GGA-PBE predicts that rhombohedral Ir₃RuO₈ in R-3 has an incompressibility of 296 GPa.
SevenNet-0 (machine-learned potential) predicts that orthorhombic TiCsOSe in Pmm2 has an incompressibility of 36 GPa.
GGA-PBE gives tetragonal ZrNiP₂ in P4/nmm an incompressibility of 154 GPa.
SevenNet-l3i5 (machine-learned potential) gives hexagonal TiNbN₂ in P-6 an incompressibility of 226 GPa.
MACE-MPA-0 (machine-learned potential) gives cubic tantalum dioxide in Pa-3 (in the unit cell of RuO₂) an incompressibility of 427 GPa.
EAM (force field) gives cubic Co₄MoTa in F-43m an incompressibility of 182 GPa.
PET-MAD-S 1.6 (machine-learned potential) gives tetragonal ordered Sn₀.₂₅Si₀.₇₅ in P-4m2 an incompressibility of 72 GPa.
DFT-LDA gives NaLiTe in P4/nmm an incompressibility of 28 GPa.
r²SCAN predicts that cubic AlY₃P₄ in Pm-3m has an incompressibility of 88 GPa.
SevenNet-l3i5 (machine-learned potential) predicts that monoclinic Nb₄Ta₂S₁₅ in Cm has an incompressibility of 37 GPa.
GGA-PBE gives trigonal Zn₃S₂Se in P3m1 an incompressibility of 65 GPa.
GGA-PBE predicts that rhombohedral B₄NP₃ in R3m has an incompressibility of 180 GPa.